Simulation summary

(10-10)-oriented Al2Cu surface (P-3m1), 9.8 Å thick layer; PET-OMat-S (machine-learned potential); specific surface energy 1.01 J/m²
(100)-oriented Ga2AlAs3 surface (Imm2), 6.0 Å thick layer; PBE+D3(BJ) (remark: doubtful: it includes the strain energy of another functional's geometry); specific surface energy 0.93 J/m²
AuAlO2 (R-3m), (11-20) surface, 5.8 Å film; PBE (remark: doubtful: it includes the strain energy of another functional's geometry); specific surface energy 1.35 J/m²
(100)-oriented Ni2CuSn surface (Ama2), 4.2 Å thick layer; MACE-MPA-0 (machine-learned potential); specific surface energy 1.09 J/m²
(100)-oriented InGa2B2P5 surface (I-4m2), 7.2 Å thick layer; PBE+D3(BJ) (remark: doubtful: it includes the strain energy of another functional's geometry); specific surface energy 1.02 J/m²
(010)-oriented Ta2AsP surface (Imm2), 8.6 Å thick layer; PBE; specific surface energy 2.55 J/m²
(11-20)-oriented ilmenite-type ZnGeO3 surface (R-3), 7.6 Å thick layer; PBE; specific surface energy 1.02 J/m²
Hf4TiC5 (C2/m), (100) surface, 9.3 Å film; PET-MAD-S 1.6 (machine-learned potential); specific surface energy 4.23 J/m²
(11-20)-oriented CoPtSi4 surface (R-3m), 5.8 Å thick layer; PET-OMat-S (machine-learned potential); specific surface energy 1.30 J/m²
(010)-oriented In2Ga2AlP5 surface (Cm), 4.0 Å thick layer; PBEsol; specific surface energy 0.65 J/m²
(100)-oriented TiTaSi4 surface (C2/m), 6.8 Å thick layer; r2SCAN; specific surface energy 1.59 J/m²
(010)-oriented HfTiSi2 surface (Pmc21), 10.2 Å thick layer; vdW-DF-cx (remark: doubtful: it includes the strain energy of another functional's geometry); specific surface energy 2.77 J/m²
GaNbO4 (C2/m), (110) surface, 10.8 Å film; PBE (remark: doubtful: it includes the strain energy of another functional's geometry); specific surface energy 0.64 J/m²
(11-20)-oriented In2GaSb3 surface (P3m1), 6.8 Å thick layer; SevenNet-0 (machine-learned potential); specific surface energy 0.32 J/m²
SiAl2 (P-3m1), (10-10) surface, 12.3 Å film; MACE-MPA-0 (machine-learned potential); specific surface energy 0.75 J/m²
MnP-type CrP (Pnma), (100) surface, 7.9 Å film; PBE (remark: doubtful: it includes the strain energy of another functional's geometry); specific surface energy 2.53 J/m²
(100)-oriented Fe2ZrSi2 surface (I4/mmm), 3.8 Å thick layer; PBEsol (remark: doubtful); specific surface energy 2.66 J/m²
(11-20)-oriented ilmenite-type MgSnO3 surface, 7.9 Å thick layer; r2SCAN+D3(BJ) (remark: doubtful: it includes the strain energy of another functional's geometry); specific surface energy 1.99 J/m²
Cu2O (Pn-3m), (111) surface, 9.7 Å film; PET-OMat-S (machine-learned potential); specific surface energy 0.81 J/m²
wurtzite CdSe (P63mc), (11-20) surface, 4.3 Å film; PBEsol+D3(BJ) (remark: doubtful: it includes the strain energy of another functional's geometry); specific surface energy 0.54 J/m²
(100)-oriented VWC surface (Pmn21), 4.4 Å thick layer; PET-OMAD-S (machine-learned potential); specific surface energy 3.59 J/m²
(11-20)-oriented RhCo surface (P-6m2), 8.0 Å thick layer; PET-OMat-S (machine-learned potential); specific surface energy 2.36 J/m²
(001)-oriented rock-salt YBi surface, 15.6 Å thick layer; r2SCAN (remark: doubtful: it includes the strain energy of another functional's geometry); specific surface energy 0.52 J/m²
(11-20)-oriented HfWVC3 surface (P3m1), 7.8 Å thick layer; PBEsol (remark: doubtful: it includes the strain energy of another functional's geometry); specific surface energy 3.27 J/m²
(001)-oriented Pd surface, 13.8 Å thick layer; PBE; specific surface energy 1.57 J/m²; vs expt.: Pd (fcc, Fm-3m): mean surface energy = 2.1 J/m²
HfNbW2C3 (R3m), (11-20) surface, 6.3 Å film; PET-OMat-S (machine-learned potential); specific surface energy 2.71 J/m²
(111)-oriented CrAu3 surface (Pm-3m), 9.3 Å thick layer; PBEsol; specific surface energy 1.14 J/m²
(001)-oriented rock-salt LiCl surface (Fm-3m), 12.7 Å thick layer; PBEsol; specific surface energy 0.17 J/m²
(100)-oriented CaFe2PAs surface (I4mm), 3.9 Å thick layer; PBE (remark: doubtful); specific surface energy 1.47 J/m²
(100)-oriented double perovskite Sr2CoReO6 surface, 5.6 Å thick layer; MACE-MPA-0 (machine-learned potential) (remark: not the ground state); specific surface energy 0.80 J/m²
(001)-oriented TiSe surface (Pnma), 9.3 Å thick layer; PBEsol; specific surface energy 1.28 J/m²
(100)-oriented ZrTi5N6 surface (C2/m), 6.5 Å thick layer; PBE; specific surface energy 1.45 J/m²